Computed values

[r2SCAN meta-GGA] ThSi [Pnma]: formation enthalpy = -0.72 eV per atom [observed: formation enthalpy = -30.6 kcal/mol (298 K)]
[r²SCAN+U] FeSb2O4 [P42/mbc]: formation enthalpy = -1.51 eV per atom
[GGA-PBEsol] Sc2WC2 [C2/c]: formation enthalpy = -0.54 eV per atom
[r2SCAN meta-GGA] Zr3GeO8 [P-43m]: formation enthalpy = -3.27 eV per atom